Simulation summary

crystal & space group & case & functional & remark & result \\
\hline
monoclinic Mg₃Cu₈In & Cm & neutral Mg vacancy (V_{Mg}) (next to 12 Cu, 1 In and 3 Mg), simulation box of 36 atoms & BEEF-vdW & - & density of states N(E) averaged over approximately EF ± 0.4 eV 0.372 states/eV per atom \\
tetragonal SrRuAgP (100) surface & P4/nmm & 4.0 Å thick film & DFT (r2SCAN) & - & mean NN distance 2.594 Å; geometric slab thickness excluding atomic radii 2.363 Å; minimum interatomic distance 2.240 Å \\
NbCoSi & P4/nmm & (001) surface, 18.5 Å film & MACE-MPA-0 (machine-learned potential) & - & surface energy per unit area 2.37 J/m² \\
trigonal Y₃Ag₂Al & P-3m1 & - & PET-OMat-S (machine-learned potential) & - & average volume per atom 24.1 Å^3/atom \\
monoclinic Li₂HfZr₃N₆ & Cm & - & DFT (PBEsol) & doubtful: it relaxed to a cell whose proportions differ from the given one's by over 8% & electron band mass 0.67 m₀ \\
triclinic Ba₈IrO₂ & P-1 & neutral O self-interstitial (Oᵢ), 33-site supercell, all Δμ = 0 relative to the elemental phases & vdW-DF & doubtful: it includes the strain energy of another functional's geometry & E_form -4.94 eV \\
trigonal ZrTiSnS₆ & P3m1 & neutral Ti vacancy (V_{Ti}), 36-site supercell, all Δμ = 0 relative to the elemental phases & PET-OMat-S (machine-learned potential) & doubtful: it includes the strain energy of another functional's geometry & E_form 7.32 eV \\
triclinic Hf₂Zr₂N₃ & P-1 & C substitutional on N (C_{N}) (next to 2 Hf and 4 Zr), 1 out of 12 & MACE-MPA-0 (machine-learned potential) & - & ΔE_sub 1.56 eV \\
tetragonal YSc₂Pt₉ & P4/mmm & W substitutional on Sc (W_{Sc}), 1 out of 4 & HISS & - & density of states N(E) averaged over approximately EF ± 0.4 eV 0.364 states/eV per atom \\
Rh3Mg2Ga & P4/mmm & - & HSEsol & - & density of states N(E) averaged over approximately EF ± 0.4 eV 0.279 states/eV per atom \\
tetragonal V₈Rh & I4/mmm & neutral vanadium vacancy (Vac_{V}) (next to 8 V), simulation box of 27 atoms & DFT (r2SCAN) & - & density of states N(E) averaged over approximately EF ± 0.4 eV 1.112 states/eV per atom \\
orthorhombic LaTiO₃ (100) surface & Pnma & 8.4 Å thick film & DFT (PBEsol) & doubtful: this method may have relaxed the cell to another structure than the given one & surface energy per unit area 1.26 J/m² \\